Computed values

Experimentally, unstrained TiO2 (anatase, I41/amd) has an electron mass of 1 m_e (smallest effective mass, slightly oxygen-deficient).
Task: estimate the PBE result for rutile (TiO2) (-1.2% biaxial strain in the (110) plane).
Answer: electron effective mass 0.85 m_e